DFT results

Ba2Si3O8 (P21/c), (102) surface, ending in Ba over O and O, from the bulk band edges | DFT (r2SCAN) | electron affinity -0.89 eV
CsMgH<sub>3</sub> (10-11) surface (R-3m, No. 166), Cs-terminated, with H beneath, from the bulk band edges | hybrid DFT (HSE06) | electron affinity 0.87 eV
ZnFeIrO6 (P-31c), (0001) surface, ending in half a plane of Zn over 3 O, from the bulk band edges | DFT (r2SCAN) | electron affinity 6.04 eV
YZnPO (0001) surface (R-3m, No. 166), Zn-terminated, with P beneath, from the bulk band edges | DFT (r2SCAN) | electron affinity 2.83 eV
ZnFeAlO<sub>4</sub> (110) surface (Imma, No. 74), terminated by a half-occupied layer of Zn, with FeAlO<sub>4</sub> beneath, from the bulk band edges | hybrid DFT (HSE06) | electron affinity 3.46 eV
stannite Cu<sub>2</sub>BeSnS<sub>4</sub> (001) surface, terminated by a half-occupied layer of Cu, with 2 S beneath, from the bulk band edges | hybrid DFT (HSE06) | electron affinity 4.07 eV
chalcopyrite MgSiP<sub>2</sub> (110) surface (I-42d, No. 122), P-terminated, with MgSi beneath, from the bulk band edges | DFT (r2SCAN) | electron affinity 4.02 eV
BaZr(BO<sub>3</sub>)<sub>2</sub> (01-12) surface (R-3c, No. 167), O-terminated, with a half-occupied layer of Ba and B beneath, from the bulk band edges | hybrid DFT (HSE06) | electron affinity 1.12 eV